DFT results

Compound; Space group; Functional; Remark; avg. NN distance at the V site (6 neighbors) [Å]
VSnS4; C2/m; PBE+D3(BJ); -; 2.388
HfV3O8; C2/m; PBEsol; -; 1.933
Nb3V2N5; C2/m; PBE; not the ground state; 2.127
B-V2O5; -; PBE; -; 1.931
Ta3VC4; C2/m; PBE; -; 2.178
VNbO4; P21; PBEsol; -; 2.035
LiAgV2O4; P2/m; PBE; -; 2.030
CuVP2S6; C2; rev-vdW-DF2; -; 2.460